r2SCAN predicts that Ba2PtAu3Ga4 intermetallic [P-4m2, tetragonal] has an orbital-resolved DOS at EF for Ba 5d (eV⁻¹ per Ba atom) of 0.57, an orbital-resolved DOS at EF for Pt 5d (eV⁻¹ per Pt atom) of 0.27, an orbital-resolved DOS at EF for Au 5d (eV⁻¹ per Au atom) of 0.11, an orbital-resolved DOS at EF for Ga 4s (eV⁻¹ per Ga atom) of 0.066 and an orbital-resolved DOS at EF for Ga 4p (eV⁻¹ per Ga atom) of 0.66. r2SCAN gives La2Ni6ZnGe [C2/m] a bandwidth of hyperbolic dispersion of 0.00 eV and an interband ε2 averaged over 800–2500 nm of 47. r2SCAN gives Ni2In-type CaF2 a Bader partial charge averaged over Ca sites of 1.69 e and a Bader partial charge averaged over F sites of -0.85 e. r2SCAN gives CdPdRh2O6 [Cmmm] an unscreened plasma energy of the conduction electrons of 2.04 eV, a lowest bare plasma energy over all polarisations of 1.21 eV, a lowest-energy plasmon of 8.35 eV, an absorptance averaged over the solar spectrum in the opaque limit of 69 %, a T_lum (film thickness 10 nm) of 51 % and a bandwidth of hyperbolic dispersion of 0.00 eV. r2SCAN predicts that Cs5TlPb8 intermetallic [R-3m, rhombohedral] has a Bader volume averaged over Cs sites of 43.6 Å3, a Bader volume averaged over Tl sites of 34.5 Å3 and a Bader volume averaged over Pb sites of 47.0 Å3. r2SCAN gives V2MoAl intermetallic [P4/mmm, tetragonal] a worst-axis resistivity scaling figure of merit ρ0 × λ of 43.0 ×10⁻¹⁶ Ω m². r2SCAN+rVV10 predicts that C16H14Cl2N2O2 [P-1, triclinic] has a shear modulus G of 6.1 GPa, an elastic modulus (E) of 16.1 GPa, a Poisson's ratio ν of 0.32, a volumetric mass density of 1.62 g/cm3, a hydrostatic bulk modulus of 12.9 GPa and an elastic anisotropy (universal index) of 13. r2SCAN+rVV10 gives MnZr6I12 [R-3] a magnitude of the Zr quadrupole coupling constant of 11.4 MHz and a highest nuclear quadrupole resonance frequency of zirconium of 3.31 MHz. r2SCAN predicts that BaRh2SnSb [P4/nmm] has an orbital-resolved DOS at EF for Ba 5d (eV⁻¹ per Ba atom) of 0.64, an orbital-resolved DOS at EF for Rh 4d (eV⁻¹ per Rh atom) of 0.80, an orbital-resolved DOS at EF for Sn 5s (eV⁻¹ per Sn atom) of 0.039, an orbital-resolved DOS at EF for Sn 5p (eV⁻¹ per Sn atom) of 0.70, an orbital-resolved DOS at EF for Sb 5s (eV⁻¹ per Sb atom) of 0.054 and an orbital-resolved DOS at EF for Sb 5p (eV⁻¹ per Sb atom) of 0.50. r2SCAN+U gives manganese gold fluoride (MnAu2F8) [P21/c, monoclinic] an elastic stiffness constant C46 of 0.1 GPa. r2SCAN gives Ag9Zn2In [P4/mmm] an orbital-resolved DOS at EF for Ag 4d (eV⁻¹ per Ag atom) of 0.044, an orbital-resolved DOS at EF for Zn 3d (eV⁻¹ per Zn atom) of 0.004, an orbital-resolved DOS at EF for In 5s (eV⁻¹ per In atom) of 0.088 and an orbital-resolved DOS at EF for In 5p (eV⁻¹ per In atom) of 0.60. r2SCAN+U predicts that Cu2O24P6SnV3 [P1, triclinic] has a P–O nearest-neighbor distance of 1.50 Å, a V–O nearest-neighbor distance of 1.84 Å, a Cu–O nearest-neighbor distance of 1.93 Å and a Sn–O nearest-neighbor distance of 1.99 Å. r2SCAN+rVV10 predicts that Cl2GeIK [P21/m, monoclinic] has a Bader partial charge averaged over K sites of 0.87 e, a Bader partial charge averaged over Ge sites of 0.97 e, a Bader partial charge averaged over I sites of -0.52 e and a Bader partial charge averaged over Cl sites of -0.66 e. r2SCAN gives scandium nickel arsenide (Sc5Ni2As) [I4/mcm, tetragonal] a number of interstitial electrons per formula unit of 0.21. r2SCAN predicts that Pt8Cu2Ga intermetallic [C2/m, monoclinic] has a real part of the relative permittivity at 633 nm of -15 and an imaginary part of the dielectric function at 633 nm of 30. r2SCAN predicts that Y8As3PS4 [R-3m] has a worst-axis resistivity scaling figure of merit ρ0 × λ of 19.5 ×10⁻¹⁶ Ω m².